When Ni3Cu4Au2 (C2/m) is calculated with DFT-r2SCAN, the mean Bader effective charge Q$_B$ of Ni is 0.12 e, the mean Bader effective charge Q$_B$ of Cu is 0.19 e and the mean Bader effective charge Q$_B$ of Au is -0.56 e.
We ran r2SCAN+rVV10 on Cu$_2$TeBr (P4mm) and found that its mean Bader effective charge Q$_B$ of Cu is 0.31 e, its mean Bader effective charge Q$_B$ of Te is -0.11 e and its mean Bader effective charge Q$_B$ of Br is -0.50 e.
We ran DFT-r2SCAN on Ta$_2$FeCo$_3$ (R$\bar{3}$m) and found that its mean Bader effective charge Q$_B$ of Ta is 0.86 e, its mean Bader effective charge Q$_B$ of Fe is -0.15 e and its mean Bader effective charge Q$_B$ of Co is -0.52 e.
When InAlI4 (P21/m) is calculated with r2SCAN+rVV10, the mean Bader effective charge Q$_B$ of In is 0.68 e, the mean Bader effective charge Q$_B$ of Al is 2.19 e and the mean Bader effective charge Q$_B$ of I is -0.72 e.
When Cu6CrO8 (Pm-3) is calculated with r2SCAN+U, the mean Bader effective charge Q$_B$ of Cu is 1.10 e, the mean Bader effective charge Q$_B$ of Cr is 1.99 e and the mean Bader effective charge Q$_B$ of O is -1.07 e.
We ran DFT-r2SCAN on CeNH (F$\bar{4}$3m) and found that its mean Bader effective charge Q$_B$ of Ce is 2.04 e, its mean Bader effective charge Q$_B$ of N is -1.49 e and its mean Bader effective charge Q$_B$ of H is -0.56 e.
We ran DFT-r2SCAN on BaAcBS$_4$ (P2$_1$/m) and found that its mean Bader effective charge Q$_B$ of Ba is 1.53 e, its mean Bader effective charge Q$_B$ of Ac is 2.08 e, its mean Bader effective charge Q$_B$ of B is 1.55 e and its mean Bader effective charge Q$_B$ of S is -1.29 e.
We ran DFT-r2SCAN on Na$_3$Cr$_3$SiS$_8$ (R$\bar{3}$m) and found that its mean Bader effective charge Q$_B$ of Na is 0.86 e, its mean Bader effective charge Q$_B$ of Cr is 1.43 e, its mean Bader effective charge Q$_B$ of Si is 2.44 e and its mean Bader effective charge Q$_B$ of S is -1.16 e.